Calculated properties

* NH2NH on Ru(10-15): rev-vdW-DF2 shortest bond from adsorbate N to surface Ru 2.12 Å, N-H bond length within the adsorbate 1.03 Å, N-N bond length within the adsorbate 1.45 Å
* NH3 adsorbed on bare RuAl(110), coverage 1.00 per nm², intact: vdW-DF2 shortest bond from adsorbate N to surface Ru 2.34 Å
* SiMe3(NHSiMe3) adsorbed on bare RuO2(110), coverage 0.85 per nm², intact: rev-vdW-DF2 shortest bond from adsorbate N to surface Ru 2.38 Å
* N2 adsorbed on Ru/Si-terminated CsCl-type RuSi(110): rev-vdW-DF2 shortest bond from adsorbate N to surface Ru 1.99 Å, N-N bond length within the adsorbate 1.12 Å